At the r²SCAN+rVV10 level, a surface Si atom (bonded to 4 O; 3.3 Å below the surface's top heavy atom; one of 4 alike) of OCH3-terminated α-cristobalite SiO2(101) (4.9 OCH3/nm²) shows a minimum Si–O bond length of 1.61 angstrom and a largest bonded Si–O distance of 1.62 angstrom.